Calculated properties

Calculations on the (100) facet of SrRuFeGe2 (I-4m2, tetragonal) (6.1 Å film) with HSE06 yield a work function of 3.5 eV.

Calculations on AlZn$_2$SrSi (No. 107) with HSE06 (remark: doubtful: it includes the strain energy of another functional's geometry) yield an energy of formation of -0.3 eV/atom.

With PBEsol, we obtain for the (110) facet of Co$_4$Fe$_5$ (No. 139) (17.8 Å thick) a mean distance to the nearest neighbour of 2.403 Å, a distance between the film's outermost nuclei of 15.85 Å and a shortest distance between two atoms of 2.340 Å.

Calculations on a film, in (001) orientation, of In$_2$Ag$_3$Au$_4$ (≈8-Å-thick layer with the outermost Ag substituted by Ni, indices in the ordered crystal's lattice basis) with LDA yield a density of states within about 0.2 eV of the Fermi level of 0.555 states/eV per atom.

Calculations on the (010) facet of Sn$_2$In$_2$Ag$_5$ (No. 2) (20.3 Å thick) with HSE06 yield a density of states within about 0.2 eV of the Fermi level of 0.316 states/eV per atom.

Calculations on the (110) facet of Sr$_3$BaS$_4$ (No. 123) (6.1 Å thick) with r2SCAN+D3(BJ) yield a calculated smallest direct gap of 2.923 eV.

Calculations on VTiN (No. 129) with r2SCAN yield a lattice constant a of 3.043 Å, a lattice constant c of 7.149 Å, a density of 5.661 g/cm³, a mean distance to the nearest neighbour of 1.989 Å and a mean distance from V to its nearest neighbour of 1.954 Å.

Calculations on the (010) surface of CdZn3S3Te (Cm) (9.9 Å film) with BEEF-vdW yield a calculated band gap of 1.7 eV.

Calculations on a neutral Ag-on-Si antisite in La2AgSi2 (P4/mbm) (30-atom cell, from the pure elements) with PBEsol yield a defect formation energy of 1.2 eV.

Calculations on a neutral oxygen vacancy defect (site 1 of 2) in TaFeMg$_2$O$_6$ (No. 146) (40-atom cell, μ$_i$ = μ$_i$(pure element)) with r2SCAN (remark: not the ground state) yield a defect formation energy of 5.6 eV.

Calculations on the (001) facet of YLa$_4$Se$_5$ (No. 87) (9.0 Å thick) with LDA (remark: doubtful: it includes the strain energy of another functional's geometry) yield a surface energy of 0.6 J/m2.

Measurements on AgAlSe2 (I-42d) find a = 5.96, c = 10.76 Å (chalcopyrite, 298 K). With r2SCAN, we obtain for chalcopyrite silver aluminium diselenide a lattice constant a of 6.004 Å and a lattice constant c of 10.93 Å.

Calculations on Al$_4$NiPt$_3$La$_2$ (No. 115) with HSE06 yield a density of states within about 0.4 eV of the Fermi level of 0.588 states/eV per atom.

With HSE06, we obtain for silver replacing bismuth in bismuth oxyselenide (Bi$_2$O$_2$Se) (No. 139) (1 out of 10) (remark: doubtful: it includes the strain energy of another functional's geometry) a substitution energy of 2.3 eV.

With HSE06, we obtain for Sc$_6$Te$_3$SeS$_2$ (No. 12) a calculated band gap of 0.0 eV.

Calculations on W substituting for Nb in NiNbP2 (P63/mmc) (1 in 8) with PBEsol+DMFT yield a largest lasting moment of a d shell in the paramagnet of 0.072 μB and a largest instantaneous moment of a d shell of 1.710 μB.

With mBEEF, we obtain for Y$_{25}$Sb$_5$Se$_{19}$Cl (No. 5) a density of states within about 0.4 eV of the Fermi level of 0.477 states/eV per atom.

Calculations on Hf substituting for Y in YIr2Si2 (Cmme) (1 in 6) with optB88-vdW (remark: doubtful: it includes the strain energy of another functional's geometry) yield a substitution energy of 1.2 eV.

With r2SCAN, we obtain for the (110) facet of GaCuY$_2$ (No. 225) (4.9 Å thick) a surface energy of 1.2 J/m2.

Calculations on a neutral Ge vacancy (site 2 of 15) in SnGe15 (R3m) (48-atom cell) with LDA yield a calculated gap between filled and empty levels of 0.000 eV.

Calculations on Bi$_2$MnMgS$_4$Br$_2$ (No. 12) with HISS (remark: not the ground state) yield a mean electron mass of 0.42 m_e.

With HSE06, we obtain for the (11$\bar{2}$0) facet of rhombohedral barium bismuth oxide (6.2 Å thick) a mean distance to the nearest neighbour of 2.155 Å, a distance between the film's outermost nuclei of 5.310 Å and a shortest distance between two atoms of 2.004 Å.

Calculations on bismuth replacing titanium in titanium disilicide (TiSi$_2$) (No. 153) (1 out of 9) with r2SCAN yield a density of states within about 0.4 eV of the Fermi level of 0.385 states/eV per atom.

Calculations on the (100) facet of NiPt$_3$La$_3$ (No. 44) (8.1 Å thick) with HSE06 yield a calculated band gap of 0.0 eV.

With r2SCAN, we obtain for Ni$_2$Pd$_4$Fe$_3$ (No. 12) an energy of formation of -0.1 eV/atom.

When bulk CdI2 (phase not stated) is measured, the band gap is 3.1 eV (bulk). Calculations on a 2D sheet of 16H polytype of cadmium diiodide (No. 186) (2-layer) with r2SCAN+rVV10 yield a calculated band gap of 2.9 eV.

Calculations on BiSbSe3 (Pmn21) with HSE06+D3(BJ) yield a calculated widest gap near the Fermi level of 1.248 eV and a calculated gap between filled and empty levels of 1.248 eV.

Calculations on Zn$_5$MnZr$_2$Hf$_4$ (No. 8) with SevenNet-0 (machine-learned potential) yield an energy of formation of -0.2 eV/atom.

Calculations on Fe substituting for Pt (12-fold site) in TiPt2CuAl2 (P2/m) (1 in 12) with SOGGA (remark: doubtful) yield a net spin moment of the cell of 2.412 μB.

Calculations on the (010) facet of NiCoZr$_2$ (No. 11) (6.0 Å thick) with HSE06 (remark: doubtful: it includes the strain energy of another functional's geometry) yield a surface energy of 2.0 J/m2.

Calculations on Al$_2$Co$_3$Fe (No. 123) with HSE06 yield a density of states within about 0.4 eV of the Fermi level of 0.173 states/eV per atom, a spin polarisation near the Fermi level of 28.34 % and a largest spin moment on one atom of 3.257 μB.

With TASK, we obtain for MoV$_2$Ti (No. 216) a density of states within about 0.4 eV of the Fermi level of 1.520 states/eV per atom.